formula & system & functional & remark & removal energy (at the easiest site found, with any ligands taken from the surface) [eV] \\
\hline
I/Ru(0001) with 5.3 I atoms nm⁻² adsorbed on the originally clean surface & removal of one surface atom as Ru(g), lateral cell area of 0.76 nm² & RPBE//r2SCAN+rVV10 & not checked against measurements; an upper bound & 7.22 \\
Ge(110) with one H on every top Ge atom after H→Br exchange of 4.4 per nm² & removal of one surface atom as GeBr2(g), lateral cell area of 1.36 nm² & rev-vdW-DF2//r2SCAN+rVV10 & not checked against measurements; an upper bound & 2.58 \\
bare SrO-terminated tetragonal SrTiO$_{3}$(001) after adsorption of 7.4 HF per nm² & removal of one surface atom as TiF4(g), lateral cell area of 1.21 nm² & RPBE//r2SCAN+rVV10 & not checked against measurements; a rebuilt layer, which a real surface needn't reach; an upper bound & 3.81 \\
rearranged bare-surface C54-TiSi$_{2}$(001) with 7.7 I atoms per nm² adsorbed & removal of one surface atom as TiI2(g), lateral cell area of 1.57 nm² & rev-vdW-DF2//r2SCAN+rVV10 & not checked against measurements; a rebuilt layer, which a real surface needn't reach; an upper bound & 3.05 \\
HBr/InP(110) (8.2 molecules nm⁻² adsorbed on the clean surface) & removal of one surface atom as PBr3(g), lateral cell area of 1.47 nm² & r2SCAN+rVV10 & not checked against measurements; a rebuilt layer, which a real surface needn't reach; an upper bound & 5.44 \\
F/Rh(100) with 13.9 F atoms nm⁻² adsorbed on the originally clean surface & removal of one surface atom as RhF3(g), lateral cell area of 1.15 nm² & r2SCAN+rVV10 & not checked against measurements; an upper bound & 3.78 \\
initially unpassivated, dimerized diamond (100) in the symmetric (2×1) structure, after adsorbing 11.9 chlorine atoms per nm² & removal of one surface atom as CCl2(g), lateral cell area of 1.01 nm² & rev-vdW-DF2//r2SCAN+rVV10 & not checked against measurements; an upper bound; r2SCAN+rVV10's magnetism here may be an artefact & 4.73 \\
O-adsorbed GaAs(110) (θ = 4.4 O/nm², initially adsorbate-free surface) & removal of one surface atom as AsO(g), lateral cell area of 1.35 nm² & RPBE//r2SCAN+rVV10 & not checked against measurements; a rebuilt layer, which a real surface needn't reach; an upper bound & 3.21 \\
initially clean rutile GeO$_{2}$(110) with 3.7 O atoms per nm² each replaced by 2 Br atoms & removal of one surface atom as GeBr4(g), lateral cell area of 1.07 nm² & RPBE//r2SCAN+rVV10 & not checked against measurements; a rebuilt layer, which a real surface needn't reach; an upper bound; sensitive to the slab's thickness; this coverage is unstable against its neighbours, or a lower structure was missed & -1.06 \\
O-substituted NbN(100) (5.2 N per nm² replaced, starting from the bare surface) & removal of one surface atom as NbO2(g), lateral cell area of 0.78 nm² & r2SCAN+rVV10 & not checked against measurements; an upper bound; the slab may be too thin & 7.46 \\
Br/Mo(100) with 10.1 Br atoms nm⁻² adsorbed on the originally clean surface & removal of one surface atom as MoBr5(g), lateral cell area of 0.79 nm² & RPBE//r2SCAN+rVV10 & not checked against measurements; an upper bound; r2SCAN+rVV10's magnetism here may be an artefact & 3.72 \\
H-terminated Si$_{0.5}$Ge$_{0.5}$(100)-(2×1) (one H per dimer atom) after adsorption of 6.5 O atoms/nm² & removal of one surface atom as GeO(g), lateral cell area of 1.23 nm² & RPBE//r2SCAN+rVV10 & not checked against measurements; a rebuilt layer, which a real surface needn't reach; an upper bound; one random arrangement of the alloy & 4.00 \\
initially bare Ag(111), after adsorbing 10.4 N per nm² & removal of one surface atom as Ag(g), 0.86 nm² cell & r2SCAN+rVV10 & not checked against measurements; a rebuilt layer, which a real surface needn't reach; an upper bound & 3.89 \\
initially bare anatase TiO2(001), after replacing 7.0 O per nm² by 2 Cl each & removal of one surface atom as TiCl4(g), 1.28 nm² cell & r2SCAN+rVV10 & not checked against measurements; a rebuilt layer, which a real surface needn't reach; an upper bound; the starting surface has a lower form & 2.36 \\
GaN(0001) surface precovered with 3/4 ML NH$_{2}$ and 1/4 ML NH$_{3}$ atop Ga, with 7.6 HF per nm² then adsorbed & removal of one surface atom as NH3(g), lateral cell area of 1.05 nm² & r2SCAN+rVV10 & not checked against measurements; an upper bound; the polar slab has an unscreened field & 0.46 \\
initially bare Au(100), after adsorbing 0.7 S per nm² & removal of one surface atom as Au(g), 1.34 nm² cell & RPBE//r2SCAN+rVV10 & not checked against measurements; an upper bound & 2.52 \\
H-adsorbed ZrN(100) (θ = 14.3 H/nm², initially adsorbate-free surface) & removal of one surface atom as Zr(g), lateral cell area of 0.84 nm² & RPBE//r2SCAN+rVV10 & not checked against measurements; a rebuilt layer, which a real surface needn't reach; an upper bound & 7.99 \\
($\bar{1}$11) surface of monoclinic ZrO$_{2}$, bare at first, then loaded with 5.3 HBr per nm² & removal of one surface atom as ZrBr4(g), lateral cell area of 1.33 nm² & RPBE//r2SCAN+rVV10 & not checked against measurements; a rebuilt layer, which a real surface needn't reach; an upper bound & 2.13 \\
reorganized amorphous InGaZnO$_{4}$ surface with OH termination after HCl adsorption to a coverage of 5.2 nm⁻² & removal of one surface atom as GaCl3(g), lateral cell area of 1.16 nm² & r2SCAN+rVV10 & not checked against measurements; a rebuilt layer, which a real surface needn't reach; an upper bound; one patch of a glass that a learned potential made & 4.64 \\
AlN(10$\bar{1}$0) whose top Al and N atoms carry one OH and one H respectively, after adsorbing 6.5 HCl per nm² & removal of one surface atom as NH3(g), lateral cell area of 0.93 nm² & rev-vdW-DF2//r2SCAN+rVV10 & not checked against measurements; a rebuilt layer, which a real surface needn't reach; an upper bound; the starting surface has a lower form & 0.65 \\
rearranged form of amorphous Si$_{3}$N$_{4}$ with F and NH, after adsorbing 1.7 HF per nm² & removal of one surface atom as NH3(g), lateral cell area of 1.16 nm² & r2SCAN+rVV10 & not checked against measurements; a rebuilt layer, which a real surface needn't reach; an upper bound; one patch of a glass that a learned potential made & 3.52 \\
a-Si$_{2}$N$_{2}$O bearing 1.7 NH$_{2}$, 3.4 OH and 3.4 NH nm⁻², after adsorption of 3.4 HCl nm⁻² & removal of one surface atom as SiCl4(g), lateral cell area of 1.18 nm² & RPBE//r2SCAN+rVV10 & not checked against measurements; a rebuilt layer, which a real surface needn't reach; an upper bound; one patch of a glass that a learned potential made; the starting surface has a lower form & 4.51 \\
(0001)-oriented α-quartz SiO$_{2}$ taken from a bare surface of siloxane bridges to a loading of 7.0 adsorbed HBr per nm² & removal of one surface atom as SiBr4(g), lateral cell area of 1.44 nm² & rev-vdW-DF2//r2SCAN+rVV10 & not checked against measurements; a rebuilt layer, which a real surface needn't reach; an upper bound & 5.47 \\
(001) surface of monoclinic WO$_{3}$, bare at first, then loaded with 5.5 HBr per nm² & removal of one surface atom as WO2Br2(g), lateral cell area of 1.08 nm² & rev-vdW-DF2//r2SCAN+rVV10 & not checked against measurements; an upper bound & 3.97 \\
reorganized amorphous Al$_{2}$O$_{3}$ surface with OH termination after HF adsorption to a coverage of 3.6 nm⁻² & removal of one surface atom as H2O(g), lateral cell area of 1.11 nm² & HSE06//r2SCAN+rVV10 & not checked against measurements; a rebuilt layer, which a real surface needn't reach; an upper bound; one patch of a glass that a learned potential made & 0.94 \\
clean CoSi$_{2}$(111) (Si-Co-Si trilayer at the surface) after uptake of 3.6 I/nm² & removal of one surface atom as CoI3(g), lateral cell area of 1.10 nm² & r2SCAN+rVV10 & not checked against measurements; an upper bound & 5.99 \\
I-adsorbed Si(111) (θ = 10.4 I/nm², clean starting surface: 2×2 with adatoms and rest atoms) & removal of one surface atom as SiI2(g), lateral cell area of 1.53 nm² & RPBE//r2SCAN+rVV10 & not checked against measurements; a rebuilt layer, which a real surface needn't reach; an upper bound & 1.17 \\
H/Ir(111) with 15.7 H atoms nm⁻² adsorbed on the originally clean surface & removal of one surface atom as IrH(g), lateral cell area of 0.76 nm² & r2SCAN+rVV10 & not checked against measurements; an upper bound & 8.57 \\
(0001) surface of hexagonal La$_{2}$O$_{3}$, initially bare, after adsorbing 11.6 HCl per square nanometre & removal of one surface atom as H2O(g), lateral cell area of 1.20 nm² & rev-vdW-DF2//r2SCAN+rVV10 & not checked against measurements; a rebuilt layer, which a real surface needn't reach; an upper bound & 1.15 \\
initially adsorbate-free 4H-SiC(11$\bar{2}$0) bearing 14.9 adsorbed HCl per nm² & removal of one surface atom as SiCl3(g), lateral cell area of 1.07 nm² & r2SCAN+rVV10 & not checked against measurements; a rebuilt layer, which a real surface needn't reach; an upper bound & 3.20 \\
F-covered cubic TaN(100) at a coverage of 7.8 F atoms/nm², starting from the clean surface & removal of one surface atom as NF3(g), lateral cell area of 0.77 nm² & r2SCAN+rVV10 & not checked against measurements; an upper bound; r2SCAN+rVV10's magnetism here may be an artefact; the starting surface has a lower form & 14.62 \\
initially bare Ta(110), after adsorbing 4.3 O per nm² & removal of one surface atom as Ta(g), 0.92 nm² cell & RPBE//r2SCAN+rVV10 & not checked against measurements; an upper bound & 8.30 \\